DFT results

We ran r²SCAN on PtPd$_2$Ni$_2$ (space group Immm, #71) and found that its unscreened Drude plasma frequency ħω_p is 5.57 eV, its minimum principal-axis bare plasma energy ħω_p,min is 4.62 eV, its −ε$_1$/ε$_2$ at 633 nm is 0.77, its solar-weighted absorptance of an optically thick sample is 27 %, its luminous transmittance of a 10 nm thick film is 21 % and its spectral width of the indefinite-permittivity range is 0.00 eV.
We ran r²SCAN on Ru$_3$Mg$_3$Ge$_2$Si (space group P$\bar{6}$2m, #189) and found that its density of states at the Fermi level is 0.40 per eV per atom.
We ran r²SCAN on Sn$_2$PtSrSi (space group I4mm, #107) and found that its R(450 nm) is 58 %, its R(550 nm) is 52 %, its R(633 nm) is 50 % and its R(650 nm) is 50 %.
When Cr$_2$MoV (space group F$\bar{4}$3m, #216) is calculated with r²SCAN, the site-averaged V spin moment (incl. induced contributions) is 0.95 Bohr magnetons.
We ran r2SCAN+rVV10 on NpMg$_2$Rb$_3$Se$_6$ (space group C2/m, #12) and found that its effective electron mass in the a direction is 1.7 m_e and its m$_e$*[010] is 6.0 m_e.
We ran r²SCAN on Ni2Cu5Ga (space group Pbam) and found that its E$_f$ is -0.10 eV/atom.
We ran r²SCAN on AlIr$_4$Sc$_5$ (space group P4/mmm, #123) and found that its ρλ figure of merit along the worst transport axis is 34.6 ×10⁻¹⁶ Ω m² and its transport spin polarization is 13 %.
We ran r²SCAN on ZnCoY$_2$ (space group Amm2, #38) and found that its Bader partial charge averaged over Y sites is 1.44 e, its Bader partial charge averaged over Co sites is -1.58 e and its Bader partial charge averaged over Zn sites is -1.31 e.
We ran r²SCAN on V5Ga (space group Cmmm) and found that its largest sphere-integrated spin magnetisation is 1.36 Bohr magnetons.
We ran r²SCAN on In$_2$RhLa$_8$ (space group C2/m, #12) and found that its electric field gradient V$_{zz}$ at Rh is 14.7 ×10²¹ V/m², its quadrupole asymmetry parameter for rhodium is 0.57, its electric field gradient V$_{zz}$ at In is -5.53 ×10²¹ V/m², its quadrupole asymmetry parameter for indium is 0.97, its magnitude of C$_Q$(In) is 103 MHz and its highest zero-field quadrupole resonance frequency of the In nuclei is 15.8 MHz.
When W$_3$RbCl$_9$ (space group P$\bar{3}$, #147) is calculated with r2SCAN+U shifted to the HSE06 gap, the long-wavelength limit of the optical refractive index n$_∞$ is 2.19, the ion-clamped dielectric constant is 4.81, the index of refraction n for 589 nm light is 2.46, the static electronic birefringence is 0.056, the double refraction for 589 nm light is 0.317 and the direct absorption edge (α = 1 μm⁻¹) is 1.55 eV.
When Al$_9$Pt$_3$Sr$_2$ (space group Cmcm, #63) is calculated with r²SCAN, the nearest-neighbour bond length d(Pt–Al) is 2.63 Å and the nearest-neighbour bond length d(Sr–Al) is 3.11 Å.
We ran r²SCAN on Ti2ON2 (space group P1) and found that its E$_f$ is -2.13 eV/atom.
When GaInAu$_2$Sr (space group I$\bar{4}$m2, #119) is calculated with r²SCAN, the shear modulus of elasticity is 19.0 GPa, the elastic modulus (E) is 52.2 GPa, the Poisson ratio is 0.38, the mass density is 9.48 g cm⁻³, the bulk modulus is 69.5 GPa and the elastic anisotropy index Aᵁ is 0.48.
When PdZnF$_6$ (space group R$\bar{3}$, #148) is calculated with r²SCAN, the in-plane (ab) hole effective mass is 4.2 m_e and the hole eff. mass (c direction) is 2.8 m_e.
We ran r2SCAN+rVV10 on UCa$_2$Na$_2$S$_6$ (space group C2/m, #12) and found that its average volume per atom is 24.2 Å³ per atom.
We ran r²SCAN on Cu$_2$IrY$_2$ (space group C2/m, #12) and found that its volume-normalised absorption cross-section of a small spherical particle in water over 400–700 nm is 16 μm²/μm³ and its volume-normalised absorption cross-section of a small spherical particle in water over 700–1350 nm is 5.5 μm²/μm³.
When NbCa$_2$K$_3$O$_6$ (space group C2/m, #12) is calculated with r²SCAN, the calculated direct band gap is 4.19 eV.
When Ta$_3$PuCs$_2$O$_{12}$ (space group R$\bar{3}$m, #166) is calculated with r2SCAN shifted to the HSE06 gap, the calculated onset energy in excess of the band gap E$_g$ is 0.25 eV, the direct absorption edge (α = 10 μm⁻¹) is 3.11 eV, the direct absorption coefficient at 589 nm is 0.00 per μm and the limiting efficiency of a 0.5-micrometre-thick solar cell based on the direct absorption spectrum is 8.8 %.
When SnAlAu$_2$ (space group P2$_1$/m, #11) is calculated with r²SCAN, the shear modulus of elasticity is 21.2 GPa, the elastic modulus (E) is 59.2 GPa, the Poisson ratio is 0.40, the mass density is 11.6 g cm⁻³, the bulk modulus is 93.7 GPa and the elastic anisotropy index Aᵁ is 3.0.
We ran r²SCAN on ordered Mg$_{0.5}$Zn$_{0.5}$Se$_{0.5}$S$_{0.5}$ (space group R3m, #160) and found that its Zn 3d electron count per atom (filled states) is 10, its occupied Zn 3d band center relative to the valence band maximum is -6.06 eV, its Se 4p electron count per atom (filled states) is 5.2, its occupied Se 4p band center relative to the valence band maximum is -2.02 eV, its S 3p electron count per atom (filled states) is 5.4 and its occupied S 3p band center relative to the valence band maximum is -2.35 eV.
We ran r²SCAN on Ga$_2$Ru$_3$Ge (space group Cmmm, #65) and found that its L* (CIELAB colour) is 68, its CIELAB red-green coordinate a* is -6, its b* is -10 and its CIELAB chroma C* is 11.
We ran r²SCAN on Hf$_2$Gd$_2$O$_7$ (space group C2/m, #12) and found that its Bader partial charge averaged over Gd sites is 2.19 e, its Bader partial charge averaged over Hf sites is 2.63 e and its Bader partial charge averaged over O sites is -1.38 e.
We ran r²SCAN on IrTi (space group Pm$\bar{3}$m, #221) and found that its size of the spin moment per titanium atom with spin-orbit interaction included is 0.21 Bohr magnetons, its size of the spin moment per iridium atom with spin-orbit interaction included is 0.44 Bohr magnetons and its total spin magnetization with SOC is 0.68 μB per formula unit.